Calculated properties

## a-In-Ga-O (cation ratio In:Ga = 1:2), O atom (bonded to 1 In and 2 Ga; 2.61 Å from the defect) at an O vacancy holding one H (charge +1; as H on metal; the missing O was bonded to 1 In and 3 Ga; nearest metals Ga at 1.9 Å, Ga at 1.9 Å, Ga at 2.4 Å, In at 2.7 Å and Ga at 3.2 Å)
LAK on r²SCAN geometries results
remark: such values missed their lab check; a learned potential made the glass
¹⁷O C_Q: 5.28 MHz

## amorphous In-Ga-Zn oxide (In:Ga:Zn = 10:1:1), O atom (bonded to 3 In and 1 Zn; 2.83 Å from the defect) at interstitial H (charge -1; as H on metal; nearest metals In at 1.8 Å, Zn at 2.7 Å, In at 2.9 Å, In at 3.3 Å and Ga at 3.3 Å)
r²SCAN results
remark: such values missed their lab check; a learned potential made the glass; the structure isn't a minimum in HSE06; usually not the lowest form at this charge
¹⁷O C_Q: 3.26 MHz
EFG asymmetry parameter η: 0.47

## amorphous In-Ga-Zn oxide (In:Ga:Zn = 4:1:1), O atom (bonded to 3 In and 1 Ga at 1.93 to 2.26 Å), defect-free, quenched sample 5
r²SCAN with semicore states results
remark: such values missed their lab check; a learned potential made the glass
¹⁷O C_Q: -2.34 MHz

## a-In–Ga–Zn–O with cation ratio In:Ga:Zn = 3:2:1, O atom (bonded to 2 In and 1 Ga at 1.90 to 2.15 Å), quenched structure 3, no defects
LAK on r²SCAN geometries results
remark: such values missed their lab check; a learned potential made the glass
¹⁷O C_Q: 3.35 MHz

## amorphous In-Ga-Zn oxide (In:Ga:Zn = 5:1:6), O atom (bonded to 3 In and 1 Zn; 3.38 Å from the defect) at an O vacancy with one H 2.6 Å away (charge -1; as H on metal; the missing O was bonded to 2 In and 2 Zn; the metals nearest to the vacant site are In at 1.6 Å, In at 1.9 Å, Zn at 2.6 Å, Zn at 2.7 Å and Zn at 2.9 Å)
LAK on r²SCAN geometries results
remark: such values missed their lab check; a learned potential made the glass; it may ionize in a larger cell; metals trap two of the electrons, and in HSE06 such forms are almost never as stable as charge +1
¹⁷O C_Q: -1.76 MHz

## amorphous In-Zn oxide (In:Zn = 2:1), O atom (bonded to 3 In and 1 Zn at 1.94 to 2.22 Å), defect-free, quenched sample 4
LAK on r²SCAN geometries results
remark: such values missed their lab check; a learned potential made the glass
¹⁷O C_Q: -2.53 MHz

## a-In–Ga–Zn–O with cation ratio In:Ga:Zn = 1:2:1, O atom (bonded to 2 In and 2 Ga at 2.01 to 2.34 Å), quenched structure 7, no defects
LAK on r²SCAN geometries results
remark: such values missed their lab check; a learned potential made the glass; the sign means little, as η is near 1
¹⁷O C_Q: -1.66 MHz

## a-In–Ga–Zn–O with cation ratio In:Ga:Zn = 2:1:1, O atom (bonded to 2 Ga; to 1 In and 2 Ga without the defect; 2.58 Å from the defect) at an O vacancy with one H 3.7 Å away (charge -1; as H on metal; the missing O was bonded to 1 In, 1 Ga and 1 Zn; the metals nearest to the vacant site are In at 2.2 Å, In at 2.6 Å, Ga at 3.3 Å, Zn at 3.6 Å and Ga at 3.8 Å)
HSE06 on r²SCAN geometries results
remark: such values missed their lab check; a learned potential made the glass; it may ionize in a larger cell; metals trap two of the electrons, and in HSE06 such forms are almost never as stable as charge +1; includes a lasting rearrangement of the glass
¹⁷O C_Q: 4.50 MHz

## amorphous Ga-Zn oxide (Ga:Zn = 2:1), O atom (bonded to 3 Ga; 3.53 Å from the defect) at interstitial H (charge +1; as a hydroxyl; nearest metals Zn at 2.3 Å, Ga at 2.4 Å, Ga at 2.9 Å, Zn at 3.0 Å and Ga at 3.1 Å)
r²SCAN results
remark: such values missed their lab check; a learned potential made the glass; includes a lasting rearrangement of the glass
¹⁷O C_Q: 6.85 MHz
EFG asymmetry parameter η: 0.44

## a-In–Ga–Zn–O with cation ratio In:Ga:Zn = 1:3:6, O atom (bonded to 2 In and 1 Zn; 3.04 Å from the defect) at an O vacancy with one H 4.0 Å away (charge -1; as H on metal; the missing O was bonded to 2 Ga and 2 Zn; the metals nearest to the vacant site are Ga at 1.3 Å, Zn at 1.8 Å, Zn at 2.0 Å, Zn at 3.1 Å and Ga at 3.6 Å)
LAK on r²SCAN geometries results
remark: such values missed their lab check; a learned potential made the glass; metals trap two of the electrons, and in HSE06 such forms are almost never as stable as charge +1; includes a lasting rearrangement of the glass
¹⁷O C_Q: -3.80 MHz

## a-In-Ga-O (cation ratio In:Ga = 2:1), O atom (bonded to 2 In and 1 Ga; 2.76 Å from the defect) at interstitial H (charge +1; as a hydroxyl; nearest metals Ga at 2.2 Å, Ga at 2.5 Å, In at 2.7 Å, In at 2.8 Å and Ga at 2.8 Å)
r²SCAN results
remark: such values missed their lab check; a learned potential made the glass
¹⁷O C_Q: 4.46 MHz
EFG asymmetry parameter η: 0.29

## a-Ga-Zn-O (cation ratio Ga:Zn = 1:1), O atom (bonded to 1 Ga and 2 Zn; 3.74 Å from the defect) at an O vacancy holding one H (charge +1; as H on metal; the missing O was bonded to 1 Ga and 2 Zn; nearest metals Zn at 1.6 Å, Zn at 1.9 Å, Ga at 2.8 Å, Ga at 3.2 Å and Ga at 3.4 Å)
LAK on r²SCAN geometries results
remark: such values missed their lab check; a learned potential made the glass; includes a lasting rearrangement of the glass
¹⁷O C_Q: 3.96 MHz